First-principles data

Formula  Space group  Theory  Remark  ΔE_mix vs. C2/c La₂Ni₂O₅ and C2/c La₂Co₂O₅ [meV/atom]
triclinic Co3 La4 Ni1 O10  P1̄, #2  HSE06  doubtful: the cells may be in different spin or electronic states, so their differences needn't come from the stated change  3.360